Simulation summary

At the r²SCAN+U level, Ag1 Ca1 Fe1 La1 O6 in Pc shows an average spin moment per Fe atom including induced moments of 4 μ_B.

According to r²SCAN shifted to the HSE06 gap + SOC, As1 F6 K1 Pb1 in P3 has an absorption threshold for vertical transitions at α = 1 μm⁻¹ of 6.25 eV, a computed E_onset − Eg of 0.71 eV, an absorption threshold for vertical transitions at α = 10 μm⁻¹ of 6.31 eV, a direct optical absorption coefficient α at λ = 589 nm of 0.00 per μm and a theoretical maximum power conversion efficiency of a 0.5 μm thick solar cell from direct absorption of 0.0 %.

At the r²SCAN level, Li2 Na1 O6 Rb2 Re1 in C2/m shows a computed band gap Eg of 2.69 eV.

According to r²SCAN+rVV10, PbAcO2I in P21/m has a formation energy from the elements of -2.33 eV atom⁻¹.

According to r²SCAN, Ho6 Ni2 Sn1 in Immm has a mean Bader charge on holmium atoms of 0.99 e, a mean Bader charge on nickel atoms of -1.89 e and a mean Bader charge on tin atoms of -2.13 e.

At the r²SCAN level, Cu4 Sn6 Zr3 in I4/mmm shows a Sn 5p PDOS per atom integrated over occupied states of 3.0 and a barycentre of the filled part of the Sn 5p band referenced to the Fermi energy of -3.45 eV.

At the HSE06 level, Ge1 Mo1 O6 V1 in Pc shows a maximum absolute local magnetic moment on Mo (atomic-sphere integration) of 1.02 μ_B and a maximum absolute local magnetic moment on V (atomic-sphere integration) of 0.88 μ_B.

According to HSE06, Br8 Ge2 Mn1 Tl1 in P-1 has a maximum absolute local magnetic moment on Mn (atomic-sphere integration) of 3.95 μ_B.

At the r²SCAN level, Gd1 In1 Ni1 in P-62m shows a formation energy from the elements of -0.51 eV atom⁻¹.

According to r²SCAN, the 99Ru Mössbauer spectrum of Mo1 Ru1 Ti2 in P4/mmm has a chemical isomer shift of Ru relative to ruthenium metal of 0.03 mm/s, a ruthenium nuclear quadrupole coupling e²Qq of -0.21 mm/s, a Vzz(Ru) of -2.73 ×10²¹ V/m² and a quadrupole asymmetry parameter for ruthenium of 0.00.

At the r²SCAN level, La3Au2In in P4/mmm shows a bulk modulus K of 64 GPa.

At the r²SCAN level, Pt2Cu3 in C2/m (remark: metallic, and in good metals electrons carry most of the heat) shows a carrier thermal conductivity at room temperature according to the Wiedemann–Franz law of 100 W/(m K), a B/G of 3.69, a longitudinal sound velocity of 4.34 km/s, a transverse elastic wave velocity vt of 1.94 km/s, an average sound velocity of 2.19 km/s, a Debye temp. of 276 K and a lower limit of lattice thermal conductivity of 0.82 W/(m K).

According to r²SCAN+rVV10, C22H18CuLu2N2O18 in P-1 has a Js of 0.019 T.

According to r²SCAN, Ca2 Ho1 O6 Sb1 in R3 has a cell volume per atom of 13.4 Å3/atom.

At the r²SCAN level, Sc4AuC2S in P-6m2 shows an elastic shear modulus of 64.8 GPa, an E of 165 GPa, a Poisson's ratio (μ) of 0.27, a mass density of 5.59 g cm⁻³, a bulk modulus B of 121 GPa and a universal elastic anisotropy (AU) of 0.14.

According to r²SCAN, Co1 Ir3 Si4 Y2 in P-4m2 has an ωp of 3.96 eV, an rms Fermi velocity ⟨v_F²⟩^(1/2) of 4.32 ×10⁵ m/s, a ρλ of 14.9 ×10⁻¹⁶ Ω m², a minimum plasma energy ħω_p of 2.27 eV, a largest principal value of ωp of 4.58 eV and a ρλ product along the best axis of 11.5 ×10⁻¹⁶ Ω m².

At the r²SCAN level, La1 Pd1 in Pnma shows an interband ε2 at 0.5 eV of 70, an interband ε2 at 0.75 eV of 43, an interband ε2 at 1 eV of 30, an interband ε2 at 1.25 eV of 20, an interband ε2 at 1.5 eV of 18 and an interband ε2 at 2 eV of 20.

According to HSE06, Ca2 O8 Zr3 in C2/m has a computed minimum vertical gap between the valence and conduction bands of 5.51 eV and a computed Eg (with SOC) of 5.40 eV.

At the r²SCAN level, Ga3 V5 in I-4m2 shows a formation energy from the elements of -0.23 eV atom⁻¹.

According to r²SCAN, Hf3Ta3FeGa2 in P-62m has a computed band gap Eg of 0.00 eV.

At the r²SCAN level, Rh1 Ta3 Ti2 in C2/m shows a CIELAB lightness L* of 82, an a* of 0.00, a CIE 1976 b* coordinate of 6 and a chroma C* of 6.

At the HSE06 level, Ge1 La1 Pd2 Sb1 in P4/nmm shows a computed band gap Eg of 0.00 eV.

At the r²SCAN level, Fe5Ni in Cmmm shows a CIELAB lightness L* of 79, an a* of 0.00, a CIE 1976 b* coordinate of 2 and a chroma C* of 2.

At the r²SCAN+rVV10 level, Tl3Ba2USe6 in C2/m shows a m*_DOS (electrons) of 7.4 mₑ, a NC (300 K) of 5.1e+20 cm^-3, a splitting between the lowest CB and the next like-spin CB of 0.00 eV, an effective mass of holes of 4.2 mₑ, a density-of-states mass md* for holes of 4.3 mₑ and an effective density of states in the valence band at room temperature of 2.2e+20 cm^-3.

At the r²SCAN level, Ge3 Te3 Y10 in P-62m shows an ωp of 2.24 eV, an rms Fermi velocity ⟨v_F²⟩^(1/2) of 3.00 ×10⁵ m/s, a ρλ of 34.7 ×10⁻¹⁶ Ω m², a minimum plasma energy ħω_p of 1.94 eV, a largest principal value of ωp of 2.75 eV and a ρλ product along the best axis of 26.3 ×10⁻¹⁶ Ω m².

At the r²SCAN level, Fe1 Ni1 P1 in P4/nmm shows an electronic density of states at the Fermi level N(EF) of 0.29 per eV per atom.

At the r²SCAN+U level, Ca1 La1 Mn1 O6 Ti1 in Pc shows a mean Bader charge on calcium atoms of 1.61 e, a mean Bader charge on lanthanum atoms of 2.15 e, a mean Bader charge on manganese atoms of 1.84 e, a mean Bader charge on titanium atoms of 2.35 e and a mean Bader charge on oxygen atoms of -1.33 e.

At the r²SCAN+rVV10 level, RbTlNbBr6 in C2/c shows an absolute local spin moment on Nb including SOC of 0.70 μ_B and a net spin moment with SOC of 1.00 μB per formula unit.

According to r²SCAN, Au1 Pt1 Sc2 in Pmc21 has a minimum Sc–Pt interatomic distance of 2.70 Å and a minimum Sc–Au interatomic distance of 2.78 Å.

At the r²SCAN+rVV10 level, Cs1 Cu1 S1 in Cmcm shows a m*_DOS (electrons) of 0.52 mₑ, a NC (300 K) of 9.4e+18 cm^-3, a splitting between the lowest and second-lowest conduction bands of 0.41 eV, an effective mass of holes of 0.70 mₑ, a density-of-states mass md* for holes of 2.3 mₑ and an effective density of states in the valence band at room temperature of 8.8e+19 cm^-3.

According to r²SCAN, Ag5 Cl5 Hg4 P8 in C2/m has a mean Bader charge on silver atoms of 0.40 e, a mean Bader charge on mercury atoms of 0.41 e, a mean Bader charge on phosphorus atoms of -0.05 e and a mean Bader charge on chlorine atoms of -0.65 e.

According to r²SCAN, Ca2CuSi2 in C2/m has an elastic stiffness C46 of 6.4 GPa.